1. gaseous TaF5(AsH3), name: (arsine)pentafluorotantalum: ωB97M-V//ωB97X-D3(BJ) As 4p share of the orbital emptied by vertical ionization 55 %, F 2p share of the orbital emptied by vertical ionization 19 %, H 1s share of the orbital emptied by vertical ionization 10 %, As 4s share of the orbital emptied by vertical ionization 8 %, root-mean-square radius of the orbital emptied by vertical ionization 1.9 Å
2. gaseous AsH2(SiH3), name: (silyl)arsine: ωB97M-V//ωB97X-D3(BJ) As 4p share of the orbital emptied by vertical ionization 68 %, Si 3p share of the orbital emptied by vertical ionization 12 %, As 4s share of the orbital emptied by vertical ionization 10 %, H 1s share of the orbital emptied by vertical ionization 8 %, root-mean-square radius of the orbital emptied by vertical ionization 1.8 Å
3. gaseous As(OH)2, name: dihydroxoarsenic: ωB97M-V//ωB97X-D3(BJ) As 4p share of the orbital emptied by vertical ionization 77 %, O 2p share of the orbital emptied by vertical ionization 20 %, root-mean-square radius of the orbital emptied by vertical ionization 1.6 Å
4. gaseous AsH2Me, name: methylarsine: ωB97M-V//ωB97X-D3(BJ) As 4p share of the orbital emptied by vertical ionization 66 %, As 4s share of the orbital emptied by vertical ionization 14 %, H 1s share of the orbital emptied by vertical ionization 10 %, C 2p share of the orbital emptied by vertical ionization 8 %, root-mean-square radius of the orbital emptied by vertical ionization 1.6 Å
5. gaseous AsH2(SiMe3), name: (trimethylsilyl)arsine: ωB97M-V//ωB97X-D3(BJ) As 4p share of the orbital emptied by vertical ionization 68 %, Si 3p share of the orbital emptied by vertical ionization 11 %, C 2p share of the orbital emptied by vertical ionization 8 %, As 4s share of the orbital emptied by vertical ionization 6 %, H 1s share of the orbital emptied by vertical ionization 4 %, root-mean-square radius of the orbital emptied by vertical ionization 1.9 Å
6. gaseous AsHMe2, name: dimethylarsine: ωB97M-V//ωB97X-D3(BJ) As 4p share of the orbital emptied by vertical ionization 64 %, As 4s share of the orbital emptied by vertical ionization 14 %, C 2p share of the orbital emptied by vertical ionization 12 %, H 1s share of the orbital emptied by vertical ionization 9 %, root-mean-square radius of the orbital emptied by vertical ionization 1.7 Å
7. gaseous AsMe2(NCO), name: (isocyanato)dimethylarsine: ωB97M-V//ωB97X-D3(BJ) As 4p share of the orbital emptied by vertical ionization 46 %, N 2p share of the orbital emptied by vertical ionization 15 %, C 2p share of the orbital emptied by vertical ionization 13 %, As 4s share of the orbital emptied by vertical ionization 13 %, O 2p share of the orbital emptied by vertical ionization 6 %, H 1s share of the orbital emptied by vertical ionization 5 %